Calculations on the reaction Si-CH3 + CH3OH → Si-OCH3 + CH4 of one molecule with one Si-CH3 bond in hydrogenated amorphous silicon carbonitride (SiCN:H) with 39% H (modelled as Si36N22C28H54) (at one 1.86 Å bond picked for a low transition state, with the attacked Si bonded to 2 N and 2 C, and the leaving C to 3 H and 1 Si at angles of 110°, 111° and 112° to the bond, before the molecule comes) with r2SCAN+rVV10 (remark: the glass is a bond-switching model) yield a net charge on the attacked Si by Bader partitioning of 2.96 e and a net atomic charge of the leaving C from Bader analysis of -0.74 e.
With DFT (r2SCAN), we obtain for a Zn atom (bonded to 4 O at 1.95 to 2.11 Å) in Ga-Zn-O in the amorphous phase (Ga:Zn at. ratio 2:1) (melt-quench model no. 2, without defects) (remark: such values missed their lab check; a learned potential made the glass) a C_Q (e²qQ/h) of ⁶⁷Zn of 24.0 MHz and an EFG asymmetry parameter η of 0.51.
Calculations on gaseous NiPr⁻ (doublet, anion of: isopropylnitrene) with ωB97X-D3(BJ) yield a Hirshfeld partial charge of each CH3 moiety of -0.13 e, a Hirshfeld partial charge on the CH unit of -0.16 e, a q_Hirshfeld(N) of -0.58 e, a Hirshfeld spin population of each CH3 fragment of 0.05, a Hirshfeld spin population of the CH fragment of 0.05 and a Hirshfeld atomic spin population of nitrogen of 0.84.
Calculations on vacancy-mediated nickel diffusion on the rhodium sublattice in rhodium metal (Rh) (space group Fm-3m) (path: the lowest for long-range travel) with DFT (r2SCAN) (remark: the same calculation in PBEsol missed its lab check) yield a migration volume (positive if pressure raises the barrier) of 2.2 Å^3, a strain derivative of the migration barrier for biaxial strain in the (111) plane (tensile positive), minimum over orientations of -74 meV/%, a dE_m/dε for in-plane biaxial strain, (111) plane (ε > 0 in tension, max. over orientations) of -52 meV/%, a min. dE_m/dε over orientations (uniaxial stress ∥ [100], tensile ε > 0) of -103 meV/% and a max. dE_m/dε over orientations (uniaxial stress ∥ [100], tensile ε > 0) of 29 meV/%.
Calculations on polar orthorhombic Hf0.5Zr0.5O2 (space group Pca2₁) ((001) layer strained biaxially by -2%, random alloy modelled by a single Hf16Zr16O64 SQS, no domain walls, long axis as 1 and polarization direction as 3, fluorite taken as the nonpolar reference) with DFT (r2SCAN) (remark: not checked against measurements) yield a piezoelectric coefficient e33 of -0.71 C/m2, a piezoelectric coefficient e31 of -1.02 C/m2, a piezoelectric coefficient e32 of -1.66 C/m2, a piezoelectric coefficient e15 of -0.08 C/m2 and a piezoelectric coefficient e24 of 0.82 C/m2.
Calculations on the reaction SiH2I2 → SiH2I* + I* at a full inhibitor layer of aniline (bound by aniline → C6H6N* + ½ H2; 4.5 per nm²) on bare TiN(100) (1.78 nm² cell, gas at 10 Pa) with transition-state theory on optB88-vdW//r2SCAN+rVV10 (remark: not checked against measurements; from a constrained structure, not a true saddle; the product can fall back, so it assumes a further step that takes 1 s; the top may be a constrained point on the way into the layer; with estimated vibrations) yield a log10 of the net rate per site in s⁻¹ at 250 °C, for this reaction in the absence of competing ones of -16.9, a log10 of the net rate per site in s⁻¹ at 400 °C, for this reaction in the absence of competing ones of -16.0 and a log10 of the net rate per site in s⁻¹ at 550 °C, for this reaction in the absence of competing ones of -15.4.
Calculations on an O atom (in a molecule with no bond to the surface; bonded to H and C; accepting an H bond from O, donating an H bond to O) of intact adsorbed hexafluoroacetylacetone (enol) on OH-terminated α-cristobalite SiO2(101) bearing 4.9 single Si–OH groups per square nanometer (coverage 0.61 × 10¹⁴ cm⁻²) with PBEsol ΔSCF on r2SCAN+rVV10 geometries (remark: not checked against measurements) yield a core-level O 1s binding-energy shift (relative to O bonded to H and C in gaseous Hhfac) of 0.03 eV.
Calculations on Ba/Ta co-substituted Hf0.5Zr0.5O2 (monoclinic, P21/c) with cation fractions of 6.25% and 12.5%, respectively (zero external stress, random alloy modelled by one Hf13Zr13Ta4Ba2O64 SQS) with DFT (r2SCAN) (remark: not checked against measurements; the monoclinic phase is strongly distorted) yield a shortest lattice parameter of the pseudocubic cell of 5.162 angstrom, an intermediate pseudo-cubic cell parameter of 5.209 angstrom and a longest pseudocubic lattice parameter of 5.442 angstrom.
With LC-ωPBE-D3(BJ)/SMD//B3LYP-D4, we obtain for the reaction of Si(OSiH3)(OH)F–OSiH3 (model compound for SiO2) with HF and the H3O⁺ ion that cleaves the Si–O linkage in water (1 M pre-complexed etchant, +3 explicit H2O, associative route) (remark: this method missed its lab check) a free energy of the pre-reaction complex with respect to the isolated reactants at 25 °C of 29.8 kJ/mol, a ΔG‡(TS1) vs. separated reactants (Si–F formation + H transfer, 25 °C) of 58.9 kJ/mol, a ΔG of the first intermediate (adduct) vs. separated reactants at 25 °C of 44.1 kJ/mol, a relative free energy of the second transition structure (H transfer) at 25 °C, with the sum of the isolated reactants set to zero of 43.0 kJ/mol, a ΔG of the second intermediate vs. separated reactants (adduct, 25 °C) of 33.4 kJ/mol and a TS3 free energy vs. free reactants (Si-O bond rupture, 25 °C) of 48.1 kJ/mol.
Calculations on SnCl4 adsorbed on the bare (111) facet of Ir (coverage 0.98 per nm², reacted: split into SnCl3 (on Ir) and Cl (on Ir), 1 Sn-Cl bond opened) with rev-vdW-DF2 (remark: the same calculation in r2SCAN+rVV10 missed its lab check; other products may be lower) yield a reaction energy for chemisorption from the gas, with reaction at the surface (negative = exothermic) of -3.17 eV.
With one-shot HSE06 on r2SCAN+rVV10 orbitals and geometries, we obtain for a freestanding (101)-oriented Hf0.5Zr0.5O2 thin film 12 cation layers thick, cut from the ferroelectric orthorhombic Pca2_1 phase (polarization along the c axis, alternating Hf/Zr layers, bare surfaces) (remark: not checked against measurements; it may have no barrier to the lower form; only metastable; the k-mesh can miss a band edge) a bulk-based EA of the positively polarized surface of 0.01 eV and an electron affinity of the P− face measured from the bulk EC of 3.37 eV.
With r2SCAN + T-matrix and Boltzmann transport, we obtain for an arsenic atom occupying a nitrogen lattice site in wurtzite gallium(III) nitride (q = +1, 1 unpaired spin, defect density 1e20 cm⁻³, without phonon-carrier scattering) (remark: this method missed its lab check on dopants that give free carriers; leaves out scattering by the defect's spin or reorientation; rough, as its electronic state depends on the k-points; sensitive to a small gap between the defect's levels) a mean phonon-defect scattering rate at 1 THz (mass perturbation only) of 0.035 ns⁻¹, a mean phonon-defect scattering rate at 1.5 THz (mass perturbation only) of 0.19 ns⁻¹, a mean phonon-defect scattering rate at 2 THz (mass perturbation only) of 0.66 ns⁻¹, a mean phonon-defect scattering rate at 3 THz (mass perturbation only) of 4.7 ns⁻¹, a mean phonon-defect scattering rate at 4 THz (mass perturbation only) of 25 ns⁻¹ and a mean phonon-defect scattering rate at 6 THz (mass perturbation only) of 12 ns⁻¹.
Calculations on a Zn atom (bonded to 4 O; 3.68 Å from the defect) at an O vacancy holding one H (charge -1; as H on metal; the missing O was bonded to 1 Ga and 3 Zn; nearest metals Ga at 1.8 Å, Zn at 1.9 Å, Zn at 2.2 Å, Zn at 2.6 Å and Zn at 3.3 Å) in amorphous phase of In-Ga-Zn-O with 1:3:6 cation stoichiometry with HSE06 on r2SCAN geometries (remark: such values missed their lab check; a learned potential made the glass; metals trap two of the electrons, and in HSE06 such forms are almost never as stable as charge +1; the sign means little, as η is near 1) yield a C_Q (e²qQ/h) of ⁶⁷Zn of -18.9 MHz.
With B3LYP-D4/C-PCM, we obtain for the third transition state in the aqueous cleavage of the Si-Si bond of SiH2(OH)-Si(SiH3)2GeH3 (a cluster model of SiGe) by OH⁻ (3 further explicit waters, etchant at 1 mol/L, associative path; at this point: H transfer) a Si–Si distance to the leaving group of 4.070 angstrom and an absolute value of the imaginary frequency of 1595 1/cm.
Calculations on the reaction O-H* + MoOCl4 → O-MoOCl3* + HCl at a full inhibitor layer of acetylacetone (enol) (bound by Hacac + OH* → C5H7O2* + H2O; 3.6 per nm²), less one molecule per cell, on a-Al2O3 with a surface OH coverage of 7.2 per nm² (A = 1.11 nm², P = 10 Pa) with transition-state theory on r2SCAN+rVV10 (remark: not checked against measurements; from a constrained structure, not a true saddle; one patch of a glass that a learned potential made; the slab has a lower form; with estimated vibrations) yield an Arrhenius Ea of the reaction from the adsorbed state at 400 °C of 0.05 eV, a log10 of the frequency factor for reaction of the adsorbed molecule in s⁻¹ at 400 °C of 12.3, a decadic logarithm of the rate coefficient in s⁻¹ for reaction out of the adsorbed state at 400 °C of 11.9, a log10(k_rev/s⁻¹) at 400 °C of 9.1 and a log10 of the reaction probability at 400 °C of -0.4.
Calculations on AsBr⁺ formation from gas-phase AsBr2 (e⁻ + AsBr2 → AsBr⁺ + Br + 2e⁻) with ωB97M-V//ωB97X-D3(BJ) (remark: not checked against measurements) yield a thermochemical threshold Eth(0 K) of 11.21 eV.
With ωB97M-V//ωB97X-D3(BJ), we obtain for gaseous CoOF⁺ (quartet, cation of: fluorooxocobalt) (remark: a ground state's spin is unsure; spin-contaminated) a sextet energy relative to the quartet (without ZPE) of -0.01 eV.
With PBE0-D3(BJ)//ωB97X-D3(BJ), we obtain for the gas-phase dissociative electron attachment e⁻ + HfCl2Br2 → HfClBr2 + Cl⁻ (remark: not checked against measurements) a thermochemical threshold Eth(0 K) of 1.66 eV.
With ωB97X-D3(BJ), we obtain for the gas-phase ligand exchange MoCp(CO)2(NO) + AlH3 → MoH(CO)2(NO) + AlH2Cp a ΔS of reaction at 1 bar and 298 K of 47.9 J/(mol K) and a ΔZPE of reaction of -2.2 kJ/mol.
Calculations on the intermediate in the aqueous cleavage of the B-F bond of [B(OH)3-F]⁻ by acid hydrolysis with H3O⁺ (3 further explicit waters, etchant at 1 mol/L, dissociative path; at this point: with the bond broken and nothing in its place) with ωB97M-V/SMD//B3LYP-D4 yield an IAO partial charge of the central B of 0.97 e and a leaving-fluorine IAO charge of -0.59 e.
Calculations on the reaction 13/15 Al3Ta(s) + TaCl5(g) → 14/15 Ta2Al(s) + 5/6 [AlCl3]2(g) with optB88-vdW//rev-vdW-DF2 (remark: this method missed its lab check, putting depositions too far uphill) yield a reaction energy (electronic) of -1.79 eV, a reaction free energy at 200 °C with each gas at 1 bar of -1.70 eV, a reaction free energy at 300 °C with each gas at 1 bar of -1.69 eV and a reaction free energy at 400 °C with each gas at 1 bar of -1.68 eV.
With r2SCAN+rVV10, we obtain for a Cl atom (bonded to Mo) of intact adsorbed MoCl5 on bare Ru(0001) (coverage 0.99 per nm²) a length of the Cl–Mo bond of 2.34 angstrom and a vertical offset Δz from the highest non-H atom of the pre-adsorption surface of 4.5 angstrom.
With rev-vdW-DF2 on r2SCAN+rVV10 geometries, we obtain for one Ne atom in amorphous Si3N4 network (guest in the most stable position of one cell, its centre 2.69 Å from the nearest atom of the empty glass, nearest guest–host pair Ne–N at 2.72 Å) (remark: not checked against measurements; a learned potential made the glass) an incorporation energy E_inc (free-gas reference, negative means bound) of 0.21 eV.
With PBEsol (partly with r2SCAN force constants) + T-matrix and Boltzmann transport, we obtain for a sodium atom occupying an indium lattice site in ZB indium(III) phosphide (q = -2, defect density 1×10²⁰ cm⁻³, RTA at 300 K, without phonon-carrier scattering) (remark: the same calculation in r2SCAN missed its lab check on dopants that give free carriers; the defect's scattering is probably a little low) a ν at 50% cumulative κL of 0.85 THz and a phonon mean free path at 50% cumulative thermal conductivity of 450 nm.
With rev-vdW-DF2, we obtain for the band of the symmetric Sn-H stretch of SnH3 bonded to Ge (one mode per cell) at the reacting site after the step SnH4(g) → SnH3* + H* (at the two atoms of one dimer (bare Ge and bare Ge)) on otherwise H-terminated Si(001)-2×1 (cell area 2.4 nm²) (remark: the product may have lower forms) a harmonic frequency of 1818 1/cm.
Calculations on the gas-phase dissociative electron attachment e⁻ + ReO(OMe) → ReO⁻ + OCH3 with ωB97M-V//ωB97X-D3(BJ) (remark: not checked against measurements) yield a thermochemical threshold Eth(0 K) of 3.00 eV.
With hybrid DFT (HSE06), we obtain for a tungsten atom occupying an indium lattice site in IGZO (InGaZnO4) (space group P2/m) (ordered cation arrangement, at the In site with 6 O nearest neighbours, mean distance 2.19 Å, net magnetization 0 μB in charge state +3 and 1 μB in charge state +2) (remark: such barriers missed their lab check, and real ones can be far lower) an Eb,n (classical, CC diagram, q = +3 before capture) of 0.02 eV, a Marcus barrier for electron capture in charge state +3 of 0.01 eV, a classical barrier for hole capture at charge state +2 (configuration-coordinate diagram) of 0.50 eV and a hole capture barrier from Marcus theory (initial charge state +2) of 0.19 eV.
With DFT-LDA, we obtain for Mg and Ti co-doped wurtzite AlN (16.7% and 16.7% of cation sites, respectively) ((0001) film, εxx = εyy = +2%, single SQS cell (Al32Mg8Ti8N48), single ferroelectric domain) (remark: not checked against measurements) a stiffness coefficient C11 of 304 GPa, a stiffness coefficient C12 of 131 GPa, a stiffness coefficient C13 of 127 GPa, a stiffness coefficient C33 of 167 GPa and a stiffness coefficient C44 of 109 GPa.
With LC-ωPBE-D3(BJ)/SMD//B3LYP-D4, we obtain for the aq. reaction producing H2 + GeF(OH)(GeH3)2 from HF + GeH(OH)(GeH3)2 (1 M undissociated species in pure water, implicit solvent only) (remark: checked against only a few measurements; the continuum hydrates HF too weakly) a reaction Gibbs energy ΔrG at 25 °C of -46.2 kJ/mol.
Calculations on polar orthorhombic ZrO2 (space group 29) with cation-site Dy at 18.8% and compensating O vacancies on 4.69% of the O sublattice (zero external stress, random alloy modelled by one Zr26Dy6O61 SQS) with DFT (r2SCAN) (remark: not checked against measurements; the polar phase is strongly distorted; a more distorted form of the stress-free polar phase is lower; 4f levels left out) yield a computed band gap (counting any defect levels) of 3.93 eV.
Calculations on the Al-on-Rh point defect in the 52.2° asymmetric (3 -4 0)//(2 -11 10) Σ75 grain boundary of RhAl (CsCl structure) (minimum-energy configuration among those tested, 1.5 antisite atoms/nm²) with r2SCAN + Landauer transport (remark: this method missed its lab check on pure metals' clean boundaries; includes any change in the boundary's own structure; a lower structure may exist; may not be converged) yield an impurity-induced excess boundary resistance (resistance × area) of -1.36 fΩ m².
With HSE06 on r2SCAN+rVV10 geometries, we obtain for the 180° domain wall on (010) in polar orthorhombic (Pca21) HfO2 (with the tetragonal pattern reversed and the polar layers in register, which is locally Pbca, strained across the polar axis by -1.5% along a and 0% along b) (remark: not checked against measurements) a DW energy of -33.6 mJ/m² and a barrier for the whole domain wall to move one step, with oxygen crossing the cation plane of 273.7 mJ/m².